Calculated properties

* RuGa3 (space group P42/mnm): r2SCAN with spin–orbit coupling (remark: The undoped crystal's own electrons and holes change the coefficient by 10 μV/K or more up to 10¹⁸ per cm³ at 600 K and up to 10¹⁹ at 900 K, and the second set's often at heavier doping and lower temperature too. Those values hang on the gap, and on giving electrons and holes the same relaxation time. HSE06 gives these bands a gap of 0.80 eV) conductivity-to-relaxation-time ratio (undoped, a direction, 300 K) 3.5e-05 ×10¹⁸ per Ω m s, conductivity-to-relaxation-time ratio (undoped, a direction, 600 K) 0.029 ×10¹⁸ per Ω m s, conductivity-to-relaxation-time ratio (undoped, a direction, 900 K) 0.36 ×10¹⁸ per Ω m s, σc/τ (undoped, 300 K) 5.6e-05 ×10¹⁸ per Ω m s, σc/τ (undoped, 600 K) 0.047 ×10¹⁸ per Ω m s, σc/τ (undoped, 900 K) 0.56 ×10¹⁸ per Ω m s
* MgOs3B4 (space group Cmcm): HSE06 with spin–orbit coupling σc/τ (undoped, 300 K) 470 ×10¹⁸ per Ω m s, σc/τ (undoped, 600 K) 450 ×10¹⁸ per Ω m s, σc/τ (undoped, 900 K) 430 ×10¹⁸ per Ω m s
* SnZnCuAgTe4 (space group I-4): HSE06 with spin–orbit coupling σ/τ at zero doping and T = 300 K 0.0081 ×10¹⁸ per Ω m s, σ/τ at zero doping and T = 600 K 0.30 ×10¹⁸ per Ω m s, σ/τ at zero doping and T = 900 K 1.3 ×10¹⁸ per Ω m s
* CaSrBa2Sb2O (space group Immm): HSE06 with spin–orbit coupling σ/τ at zero doping and T = 600 K 0.0022 ×10¹⁸ per Ω m s, σ/τ at zero doping and T = 900 K 0.044 ×10¹⁸ per Ω m s
* CaAs (space group P-62m): HSE06 with spin–orbit coupling σ/τ at zero doping and T = 300 K 0.011 ×10¹⁸ per Ω m s, σ/τ at zero doping and T = 600 K 0.43 ×10¹⁸ per Ω m s, σ/τ at zero doping and T = 900 K 2.0 ×10¹⁸ per Ω m s
* ScYSrTe4 (space group P2/m): HSE06 with spin–orbit coupling σ/τ at zero doping and T = 600 K 0.0032 ×10¹⁸ per Ω m s, σ/τ at zero doping and T = 900 K 0.065 ×10¹⁸ per Ω m s
* InSeS (space group P2_1/c): r2SCAN with spin–orbit coupling intrinsic conductivity normalised by the scattering time τ along the axis of highest σ at 900 K 0.00076 ×10¹⁸ per Ω m s, undoped electrical conductivity normalised by relaxation time τ (second principal axis, 900 K) 0.00067 ×10¹⁸ per Ω m s, undoped electrical conductivity over relaxation time along the third principal axis at 900 K 0.00022 ×10¹⁸ per Ω m s
* HfBa2Se4 (space group I4/mmm): HSE06 with spin–orbit coupling σ/τ at zero doping and T = 600 K 0.00025 ×10¹⁸ per Ω m s, σ/τ at zero doping and T = 900 K 0.017 ×10¹⁸ per Ω m s
* Au7Rb3 (space group Cmmm): r2SCAN with spin–orbit coupling (remark: The undoped crystal's own electrons and holes change the coefficient by 10 μV/K or more up to 10²¹ per cm³ at 300 K, up to 10²¹ at 600 K and up to 10²¹ at 900 K, and the second set's often at heavier doping and lower temperature too. Those values, of which some even have their sign reversed, hang on the overlap, and on giving electrons and holes the same relaxation time. r2SCAN can close a real gap. HSE06 gives these bands no gap) σc/τ (undoped, 300 K) 360 ×10¹⁸ per Ω m s, σc/τ (undoped, 600 K) 350 ×10¹⁸ per Ω m s, σc/τ (undoped, 900 K) 340 ×10¹⁸ per Ω m s
* InSiSe3 (space group P-31m): HSE06 with spin–orbit coupling σ/τ at zero doping and T = 900 K 0.00040 ×10¹⁸ per Ω m s
* ZnSrBaP2 (space group Cmc2_1): r2SCAN with spin–orbit coupling (remark: The undoped crystal's own electrons and holes change the coefficient by 10 μV/K or more up to 10¹⁸ per cm³ at 900 K, and the second set's often at heavier doping and lower temperature too. Those values hang on the gap, and on giving electrons and holes the same relaxation time. r2SCAN usually makes a gap too narrow. HSE06 gives these bands a gap of 1.28 eV) conductivity-to-relaxation-time ratio (undoped, a direction, 600 K) 0.0010 ×10¹⁸ per Ω m s, conductivity-to-relaxation-time ratio (undoped, a direction, 900 K) 0.039 ×10¹⁸ per Ω m s, undoped electrical conductivity over relaxation time along the b axis at 600 K 0.00021 ×10¹⁸ per Ω m s, undoped electrical conductivity over relaxation time along the b axis at 900 K 0.0071 ×10¹⁸ per Ω m s, σc/τ (undoped, 600 K) 0.00028 ×10¹⁸ per Ω m s, σc/τ (undoped, 900 K) 0.012 ×10¹⁸ per Ω m s
* silicon monophosphide (space group R-3m): HSE06 with spin–orbit coupling σ/τ at zero doping and T = 600 K 0.00028 ×10¹⁸ per Ω m s, σ/τ at zero doping and T = 900 K 0.018 ×10¹⁸ per Ω m s
* SnCdAg2S4 (space group Pmn2_1): HSE06 with spin–orbit coupling σ/τ at zero doping and T = 900 K 0.00086 ×10¹⁸ per Ω m s
* strontium zirconium selenide (space group Pnma): r2SCAN with spin–orbit coupling (remark: The undoped crystal's own electrons and holes change the coefficient by 10 μV/K or more up to 10¹⁸ per cm³ at 600 K and up to 10¹⁹ at 900 K, and the second set's often at heavier doping and lower temperature too. Those values hang on the gap, and on giving electrons and holes the same relaxation time. r2SCAN usually makes a gap too narrow. HSE06 gives these bands a gap of 0.69 eV) σ/τ at zero doping and T = 300 K 0.00097 ×10¹⁸ per Ω m s, σ/τ at zero doping and T = 600 K 0.095 ×10¹⁸ per Ω m s, σ/τ at zero doping and T = 900 K 0.55 ×10¹⁸ per Ω m s
* Ba3CoC3N3 (space group P6_3/m): r2SCAN with spin–orbit coupling (remark: The undoped crystal's own electrons and holes change the coefficient by 10 μV/K or more up to 10¹⁸ per cm³ at 600 K and up to 10¹⁹ at 900 K, and the second set's often at heavier doping and lower temperature too. Those values hang on the gap, and on giving electrons and holes the same relaxation time. r2SCAN usually makes a gap too narrow. HSE06 gives these bands a gap of 1.18 eV) σ/τ at zero doping and T = 600 K 0.0045 ×10¹⁸ per Ω m s, σ/τ at zero doping and T = 900 K 0.089 ×10¹⁸ per Ω m s
* filled skutterudite Fe4CeP12 (space group Im-3): r2SCAN with spin–orbit coupling (remark: The undoped crystal's own electrons and holes change the coefficient by 10 μV/K or more up to 10¹⁹ per cm³ at 600 K and up to 10²⁰ at 900 K, and the second set's often at heavier doping and lower temperature too. Those values hang on the gap, and on giving electrons and holes the same relaxation time. r2SCAN usually makes a gap too narrow) σ/τ at zero doping and T = 300 K 0.00082 ×10¹⁸ per Ω m s, σ/τ at zero doping and T = 600 K 0.22 ×10¹⁸ per Ω m s, σ/τ at zero doping and T = 900 K 1.5 ×10¹⁸ per Ω m s